Within r2SCAN+rVV10, magnesium zinc telluride (MgZnTe$_{2}$) (I$\bar{4}$2d) is found to have an E$_{form}$ of -0.77 eV/atom.
potassium cobalt fluoride (KCo$_{2}$F$_{6}$) (F$\bar{4}$3m) was studied in r2SCAN+U, where its max. atomic moment equals 3.12 Bohr magnetons, its net magnetization equals 0.09 T and its energy of the lowest non-ferromagnetic order relative to the ferromagnetic state equals -114.9 meV per magnetic atom.